Calculated properties

crystal, symmetry, case, method, remark, result
the reaction CH3CH2CH2CH3* → CH3CH2CH2CH2* + H* on Rh(111), -, -, harmonic transition-state theory on RPBE//rev-vdW-DF2, -, "log10(k_rev/s⁻¹) at 300 °C, per site at unit coverages 9.0; log10 of the probability of reaction per surface impingement from the gas at 300 °C -13.1"
[Cu(C2H3N)(H2O)3]+ (solvent: water), -, "distorted tetrahedral, singlet, ligand bound by 1 N; ligand, in any protonation state: acetonitrile", B3LYP-D4/C-PCM with no outer waters, -, max. harmonic vib. freq. 3837 1/cm
"otherwise H-covered Si(001)-2×1, with one P atom just under the site", -, "reaction Si2H6(g) → SiH3* + SiH3* (dissociative adsorption) at the two atoms of one dimer (bare Si and bare Si), 2.36 nm² cell", r2SCAN+rVV10, -, "Si–Si interatomic distance in the product geometry, shorter of the two new bonds 2.34 Å; product Si-Si bond distance (longer of the two bonds formed) 2.34 Å"
wurtzite AlN, P63mc, "Cl on N's site, neutral, Cl relaxed off the site, 1e20 defects/cm³, averaged over directions", HSE06 (partly with r2SCAN force constants) + T-matrix and Boltzmann transport, the same calculation in r2SCAN missed its lab check; the change in the bonds probably reaches beyond the atoms calculated, phonon thermal conductivity at 200 K 118 W/mK; phonon thermal conductivity at 400 K 76.7 W/mK; phonon thermal conductivity at 600 K 59.3 W/mK
"Ti-substituted InGaZnO4 (R3m, 11.1% of the Zn sublattice, 1.4×10²¹ cm⁻³)", -, "periodically doped crystal, Ga and Zn segregated by layer, neutral dopants, cell held at the pristine r2SCAN size and shape, no spin-orbit interaction", HSE06 on r2SCAN geometries, not checked against measurements, calculated band gap E_g of the undoped host 2.995 eV
Cu at the coincidence interface of Ru(0001) with Ti-terminated TiN(111), -, "substituting for Ru 1.2 Å from the interface plane, one solute atom per 1.01 nm², matched at 16:13 surface cells, rotated by 13.9°, TiN strained by 0.3% and 0.3%", r2SCAN, "not checked against measurements; an idealized interface, with no sites tried inside the TiN", segregation energy ΔE_seg from a bulk Ru substitutional site (negative if bound) -0.62 eV
P-doped stepped Mo(321) (one dopant atom on the Mo site 0.7 Å below the surface), -, -, RPBE on rescaled rev-vdW-DF2 geometries, the same calculation in rev-vdW-DF2 missed its lab check on pure metals, "substitutional incorporation energy (P source: gaseous PH3 minus 3/2 H2, Mo sink: crystalline Mo) -1.42 eV; solute segregation energy (zero at the corresponding site 4.0 Å deep, negative where this site is more stable) -1.82 eV"
cubic RhSi, "P213, No. 198", "anti-site disordering, degree of long-range order η = 0.75, 1 for perfect order, 0 for a random alloy", LDA on PBEsol geometries, the lattice partly rebuilt itself on relaxing; not fully relaxed, density of states at the Fermi level 0.33 states/(eV atom); total energy per atom referenced to the perfect lattice 0.197 eV per atom